{"formula": "single Ti adatom on a free monolayer of MoS2, with one top S in 16 missing", "case": "no reaction with the surface", "xc": "rev-vdW-DF2", "remark": "the same calculation in r2SCAN+rVV10 missed its lab check", "atomic binding energy to the surface, referenced to the atom in vacuum (positive if bound) [eV]": 5.55}
{"formula": "the reaction MoOCl4* + SiCl3* → MoOCl3* + SiCl4* on Si-terminated tetragonal MoSi2(112)", "xc": "harmonic transition-state theory on optB88-vdW//rev-vdW-DF2", "remark": "the same calculation in rev-vdW-DF2 missed its lab check on barriers; the surface itself rearranges; a lower path, on which other bonds change too, may exist; a much lower path may exist; further bonds break past the saddle", "lg(k_f/s⁻¹) at 200 °C, site-normalised, unit coverages": -6.4, "lg(k_f/s⁻¹) at 300 °C, site-normalised, unit coverages": -3.0, "lg(k_f/s⁻¹) at 400 °C, site-normalised, unit coverages": -0.6}
{"formula": "N₂H₄(ad) on a Ru(0001) slab preloaded with 1.3 C5H4Et groups per nm²", "case": "slab cell with a surface area of 1.59 nm²", "xc": "optB88-vdW//rev-vdW-DF2", "remark": "the same calculation in rev-vdW-DF2 missed its lab check on clean surfaces", "adsorption energy ΔE_ads (exothermic negative) [eV]": -1.41}
{"formula": "a-In-Ga-O (cation ratio In:Ga = 1:5)", "case": "O vacancy holding one H (charge 0; as H on metal; the missing O was bonded to 3 Ga; nearest metals Ga at 1.7 Å, Ga at 1.8 Å, Ga at 2.2 Å, Ga at 3.4 Å and Ga at 3.5 Å)", "xc": "DFT (r2SCAN)", "remark": "not checked against measurements; a learned potential made the glass; it may ionize in a larger cell; this form is never the stable one in HSE06", "In, Ga and H hyperfine-induced ESR width (SD of the full spectrum about its centre) [mT]": 349.1, "residual In, Ga and H hyperfine-induced ESR width without the dominant nucleus (SD of the full spectrum about its centre) [mT]": 38.1, "participation ratio P of the spin distribution (~180-atom cell, whole cell = 1)": 0.048}
{"formula": "an isolated pair of neutral Cl and La atoms", "case": "lowest electronic state found, head-on collision, by centre-of-mass energy", "xc": "scalar-relativistic r²SCAN", "remark": "not checked against measurements", "internuclear separation at closest approach for E = 300 eV [Å]": 0.849, "internuclear separation at closest approach for E = 1000 eV [Å]": 0.589, "internuclear separation at closest approach for E = 3000 eV [Å]": 0.4019}
{"formula": "gas-phase ion-pair formation e⁻ + MoCl4(NEtMe) → MoCl4⁻ + NEtMe⁺ (rearranged) + e⁻", "xc": "r²SCAN-D4//ωB97X-D3(BJ)", "remark": "not checked against measurements", "thermochemical threshold at 0 K [eV]": 4.64}
{"formula": "bare W(110) slab", "case": "reaction MoO2Cl2 → MoO2Cl* + Cl* at a full inhibitor layer of butanethiol (bound by BuSH → C4H9* + S* + ½ H2; 2.7 per nm²), surface cell area 1.48 nm², p = 10 Pa", "xc": "transition-state theory on optB88-vdW//r²SCAN+rVV10", "remark": "not checked against measurements; from a constrained structure, not a true saddle; the adsorbed precursor is ionized, so this holds only at about one per cell; the inhibitors move aside, over an unknown barrier; the top may be a constrained point on the way into the layer; with estimated vibrations", "log10 k_fwd (k_fwd in s⁻¹, adsorbed reactant) at 400 °C": 4.8}
{"formula": "the second transition state in the aqueous cleavage of the Si-O bond of Si(OH)3-OSi(OH)3 (a cluster model of SiO2) by HF2⁻", "case": "3 further explicit waters, etchant at 1 mol/L, associative path; at this point: H transfer", "xc": "ωB97M-V/SMD//B3LYP-D4", "WBI of the Si–O bond to the leaving group": 0.40, "IAO charge on the central Si atom [e]": 1.92, "IAO atomic charge on the departing O atom [e]": -0.91}